Compound & Space group & System & Functional & Remark & Formation energy per atom [eV atom⁻¹] \\
\hline
HfTiTe3 & P21/m & - & SOGGA & - & -0.78 \\
Y$_{3}$Ge$_{4}$ & Cmcm & - & DFT-r2SCAN & - & -0.89 \\
ordered Al$_{0.75}$In$_{0.25}$Se & Cm & - & r2SCAN+D3(BJ) & - & -0.77 \\
NaLa$_{2}$TlSe$_{3}$S & Pm & - & DFT-PBEsol & - & -1.58 \\
TiTa$_{2}$NiAl$_{8}$ & Fmmm & - & DFT-r2SCAN & - & -0.28 \\
Hf$_{3}$S$_{4}$SeTe & Cm & two-dimensional (2D) nanosheet, 1L & r2SCAN+D3(BJ) & - & -1.60 \\
ZrTiVN$_{3}$ & P3m1 & - & PET-OMAD-S (machine-learned potential) & - & -1.65 \\
Na5Li3 & Im-3m & - & mBEEF & - & 0.04 \\
SrRuNiO$_{6}$ & P312 & - & DFT-r2SCAN & - & -1.48 \\
ordered ZnP$_{0.5}$Sb$_{1.5}$ & Cmc2$_{1}$ & - & DFT-HSE06 & doubtful: it includes the strain energy of another functional's geometry & 0.02 \\
Bi$_{2}$Se$_{2}$ICl & Pmn2$_{1}$ & - & DFT-PBEsol & - & -0.58 \\
Cd5STeSe3 & Cm & - & MACE-MPA-0 (machine-learned potential) & - & -0.44 \\
CdGaAsS & R3m & - & PBEsol+D3(BJ) & doubtful: it includes the strain energy of another functional's geometry & -0.45 \\
CsPbCl$_{2}$Br & P4/mbm & - & DFT-HSE06 & - & -1.57 \\
Sc$_{2}$RuZn$_{4}$ & P4/nmm & - & r2SCAN+SOC & doubtful: it includes the strain energy of another functional's geometry & -0.45 \\
Nb5WPtAl & Pmm2 & - & BEEF-vdW & - & -0.24 \\